{"compound": "Zr₂Ir₂Cu", "space_group": "#15", "method": "BLYP", "electronic DOS in a window of about ±0.2 eV centered on the Fermi energy [states/eV per atom]": 0.833}
{"compound": "TiFeO₃", "space_group": "#221", "method": "PBEsol", "remark": "doubtful", "electronic DOS in a window of about ±0.2 eV centered on the Fermi energy [states/eV per atom]": 0.779, "spin polarization near the Fermi level [%]": -75.51, "maximum spin magnetic moment on a single atom [Bohr magnetons]": 1.908, "measured": "TiFeO3 (ilmenite, R-3): ordered moment = 4 μB (for Fe)"}
{"compound": "Al", "space_group": "#223", "method": "OFR2", "electronic DOS in a window of about ±0.2 eV centered on the Fermi energy [states/eV per atom]": 0.398}
{"compound": "VWGe4", "space_group": "C2/m", "system": "-2.4% biaxial strain in the (100) plane", "method": "LDA", "electronic DOS in a window of about ±0.2 eV centered on the Fermi energy [states/eV per atom]": 0.371}
{"compound": "Ti₄VIn₃", "space_group": "#139", "system": "+1% [100] uniaxial strain", "method": "optB86b-vdW", "electronic DOS in a window of about ±0.2 eV centered on the Fermi energy [states/eV per atom]": 0.650}
{"compound": "HfPtSe₃Te", "space_group": "#8", "system": "at p = 1.5 GPa", "method": "HSE06", "electronic DOS in a window of about ±0.2 eV centered on the Fermi energy [states/eV per atom]": 0.091}
{"compound": "Mo3CAs", "space_group": "Cmcm", "method": "PBEsol", "electronic DOS in a window of about ±0.2 eV centered on the Fermi energy [states/eV per atom]": 0.718}
{"compound": "Pt₂FeCo", "space_group": "#44", "method": "r²SCAN", "electronic DOS in a window of about ±0.2 eV centered on the Fermi energy [states/eV per atom]": 0.652, "average electron speed at the Fermi level [10⁵ m/s]": 4.102, "spin polarization near the Fermi level [%]": -55.93, "maximum spin magnetic moment on a single atom [Bohr magnetons]": 3.174}
{"compound": "NiAgF₄", "space_group": "#65", "method": "SCAN+rVV10", "remark": "doubtful: the cells may be in different spin or electronic states, so their differences needn't come from the stated change", "electronic DOS in a window of about ±0.2 eV centered on the Fermi energy [states/eV per atom]": 0.248}
{"compound": "Pb₄HgSTe₄", "space_group": "#107", "method": "r²SCAN", "electronic DOS in a window of about ±0.2 eV centered on the Fermi energy [states/eV per atom]": 0.324}
{"compound": "ScNbMnFe", "space_group": "#131", "system": "+4.5% (001) biaxial strain", "method": "r²SCAN", "electronic DOS in a window of about ±0.2 eV centered on the Fermi energy [states/eV per atom]": 0.882, "spin polarization near the Fermi level [%]": -30.00, "maximum spin magnetic moment on a single atom [Bohr magnetons]": 3.390}
{"compound": "Co₂AuCuSn₄", "space_group": "#164", "method": "AM05", "electronic DOS in a window of about ±0.2 eV centered on the Fermi energy [states/eV per atom]": 0.601}
{"compound": "Co4NiAl3", "space_group": "P4mm", "system": "+1.12% shear strain between [001] and [100]", "method": "PBEsol", "electronic DOS in a window of about ±0.2 eV centered on the Fermi energy [states/eV per atom]": 0.587, "spin polarization near the Fermi level [%]": -25.74, "maximum spin magnetic moment on a single atom [Bohr magnetons]": 1.757, "energy relative to the unstrained structure [meV atom⁻¹]": 0.604, "shear stress τ [GPa]": 1.485}
{"compound": "WO₂", "space_group": "#15", "method": "LDA", "electronic DOS in a window of about ±0.2 eV centered on the Fermi energy [states/eV per atom]": 0.343}
{"compound": "B19 MoRh", "system": "uniaxially strained by +2.4% along [100], zero transverse strain", "method": "v2-sregTM", "electronic DOS in a window of about ±0.2 eV centered on the Fermi energy [states/eV per atom]": 0.813, "average electron speed at the Fermi level [10⁵ m/s]": 5.058}
{"compound": "Sr₂RhCdN", "space_group": "#123", "method": "r²SCAN", "electronic DOS in a window of about ±0.2 eV centered on the Fermi energy [states/eV per atom]": 0.370, "polycrystalline shear modulus in the Voigt-Reuss-Hill approximation [GPa]": 35.18, "Young's modulus (Voigt–Reuss–Hill average) [GPa]": 89.67, "C11 [GPa]": 109.3, "C12 [GPa]": 14.93, "C13 [GPa]": 36.83}
{"compound": "Ag2InSbSe4", "space_group": "I-4m2", "system": "-1% biaxial strain in the (001) plane", "method": "r²SCAN", "electronic DOS in a window of about ±0.2 eV centered on the Fermi energy [states/eV per atom]": 0.223, "energy relative to the unstrained structure [meV atom⁻¹]": 2.152, "average in-plane normal stress (+ tensile, − compressive) [GPa]": -1.499}
{"compound": "V₄AlB₅", "space_group": "#38", "system": "at p = 3 GPa", "method": "r²SCAN", "electronic DOS in a window of about ±0.2 eV centered on the Fermi energy [states/eV per atom]": 0.441}
{"compound": "NbGe₂", "space_group": "#139", "system": "-0.75% (001) biaxial strain", "method": "HISS", "electronic DOS in a window of about ±0.2 eV centered on the Fermi energy [states/eV per atom]": 0.230, "average electron speed at the Fermi level [10⁵ m/s]": 9.066, "energy relative to the unstrained structure [meV atom⁻¹]": 2.325, "average in-plane normal stress (+ tensile, − compressive) [GPa]": -2.912}
{"compound": "Sc₂AlCo₃", "space_group": "#166", "system": "in the Sc₂FeCo₃ lattice", "method": "TM", "electronic DOS in a window of about ±0.2 eV centered on the Fermi energy [states/eV per atom]": 1.311}
{"compound": "L12 Ni₃Sn", "system": "-0.5% (001) biaxial strain", "method": "PBEsol", "remark": "doubtful: the average over energy may be far from the value at the Fermi level itself, and can even change the other way", "electronic DOS in a window of about ±0.2 eV centered on the Fermi energy [states/eV per atom]": 0.694}
{"compound": "VPt2Se3Te3", "space_group": "P3m1", "method": "HSE06+D3(BJ)", "electronic DOS in a window of about ±0.2 eV centered on the Fermi energy [states/eV per atom]": 0.197, "spin polarization near the Fermi level [%]": 23.19, "maximum spin magnetic moment on a single atom [Bohr magnetons]": 1.989}
{"compound": "MoP₂", "space_group": "#12", "system": "+2.4% [001] uniaxial strain", "method": "PBEsol", "electronic DOS in a window of about ±0.2 eV centered on the Fermi energy [states/eV per atom]": 0.217, "energy relative to the unstrained structure [meV atom⁻¹]": 8.049, "uniaxial stress σ (positive in tension) [GPa]": 7.493}
{"compound": "VPtSe4", "space_group": "C2/m", "method": "MS2", "electronic DOS in a window of about ±0.2 eV centered on the Fermi energy [states/eV per atom]": 0.445, "spin polarization near the Fermi level [%]": 52.72, "maximum spin magnetic moment on a single atom [Bohr magnetons]": 1.536}